First-principles data

formula  symmetry  method  result
TaTe₄I  P1̄  r²SCAN+rVV10  average net Bader charge per Ta atom 1.34 e; average net Bader charge per Te atom -0.23 e; average net Bader charge per I atom -0.41 e
SrLaON  Pbcm  r²SCAN  average volume per atom 21.0 A^3/atom
SrCaAuGa  Amm2  r²SCAN  Sr 4d partial density of states at the Fermi level per eV per Sr atom 0.76; Ca 3d partial density of states at the Fermi level per eV per Ca atom 0.63; Au 5d partial density of states at the Fermi level per eV per Au atom 0.087; Ga 4s partial density of states at the Fermi level per eV per Ga atom 0.028; Ga 4p partial density of states at the Fermi level per eV per Ga atom 1.11
BaRh₆Si₄  P6̄m2  r²SCAN  modulus of rigidity 84.5 GPa; Young's modulus 220 GPa; transverse contraction ratio 0.30; mass per unit volume 8.67 g/cc; bulk modulus (K) 187 GPa; A^U 0.17
HfZr2C2  C2/c  r²SCAN  R at λ = 450 nm 37 %; R at λ = 550 nm 45 %; R at λ = 633 nm 47 %; R at λ = 650 nm 46 %
MnRh₄CuAl₂  P4/mmm  r²SCAN  ρλ product along the least favorable axis 13.8 ×10⁻¹⁶ Ω m²
CaIn₂Sb  P4/mmm  r²SCAN+rVV10  interband ε2 at 0.5 eV 84; interband ε2 at 0.75 eV 83; interband ε2 at 1 eV 54; interband ε2 at 1.25 eV 30; interband ε2 at 1.5 eV 25; interband ε2 at 2 eV 18
InAl₇N₈  Cm  r²SCAN  44 component of the elastic stiffness tensor in Voigt notation 117 GPa; 55 component of the elastic stiffness tensor in Voigt notation 108 GPa; 66 component of the elastic stiffness tensor in Voigt notation 107 GPa; 15 component of the elastic stiffness tensor in Voigt notation 1.1 GPa; 25 component of the elastic stiffness tensor in Voigt notation 2.6 GPa; 35 component of the elastic stiffness tensor in Voigt notation 1.1 GPa
Ba2SrGaO  P4/mmm  r²SCAN+rVV10  theoretical bandgap energy 0.00 eV
Cs₂Mn₃Br₈  C2/m  r²SCAN+U+rVV10  average volume per atom 34.9 A^3/atom
ScZrCuZn  F4̄3m  r²SCAN  modulus of rigidity 41.3 GPa; Young's modulus 109 GPa; transverse contraction ratio 0.32; mass per unit volume 6.18 g/cc; bulk modulus (K) 102 GPa; A^U 1.1
TiNb₄Tc₅  P4/mmm  r²SCAN  unscreened intraband plasma energy 5.68 eV; minimum unscreened plasma energy over polarizations 5.27 eV; energy of the lowest plasmon mode 10.97 eV; negative of the ratio of the real to the imaginary part of the permittivity at 633 nm 0.03; absorptance averaged over the solar spectrum in the opaque limit 39 %; daylight transmission at 10 nm thickness 12 %
Sc4SiCBi  Cmcm  r²SCAN  bismuth 6s occupation number per atom 1.6; normalized first moment of the occupied Bi 6s projected density of states about EF -11.92 eV; bismuth 6p occupation number per atom 4.0; normalized first moment of the occupied Bi 6p projected density of states about EF -3.41 eV
Th2Hg3Sn3  Pmmm  r²SCAN  Fermi-level density of states g(EF) in the presence of SOC 0.55 per eV per atom
YAuSnSe3  Pnma  r²SCAN+rVV10  electric field gradient Vzz at Y 5.86 ×10²¹ V/m²; asymmetry parameter η of the Y EFG tensor 0.87; electric field gradient Vzz at Sn 13.4 ×10²¹ V/m²; asymmetry parameter η of the Sn EFG tensor 0.63
Cs₅ReO₆  C2/m  r²SCAN with spin–orbit coupling  bandgap (r2SCAN, SOC included) 2.66 eV